Computed values

At the r²SCAN+rVV10 level, a Si atom (bonded to 3 O and C) of intact adsorbed (3-aminopropyl)triethoxysilane on dried amorphous SiO2, with strained, exposed Si and 1.4 free OH per nm² (coverage 0.69 per nm²) (remark: one small patch, and a learned potential made the glass; the surface is metastable, as it has a lower form) shows a shortest Si–O bond length of 1.63 angstrom, a d<sub>max</sub>(Si–O) of 1.65 angstrom, a d_Si-C of 1.84 angstrom and a height above the topmost non-hydrogen atom of the adsorbate-free surface of 1.1 angstrom.